| Compound | Case | Method | Remark | rNN(projectile–Si) [Å] | Depth of the incident particle beneath the highest host atom (negative when above) [Å] | Kinetic energy E_kin of the bombarding particle [eV] |
|---|---|---|---|---|---|---|
| silicon (100) (clean p(2×2) buckled-dimer starting surface, added fluorine coverage 13.5 nm⁻²) | one impact of a neutral 25 eV H atom, θi = 0°, aimed at a spot 0.1 Å from the highest-lying Si atom, trajectory line 1.30 Å from F lying 0.8 Å above the top and 1.50 Å from F lying 0.6 Å above the top, T = 0 K, evaluated at the force maximum on the projectile | r2SCAN molecular dynamics | the pseudopotentials make the closest collision's repulsion too low; one trajectory, not a mean | 0.70 | -0.69 | 0.12 |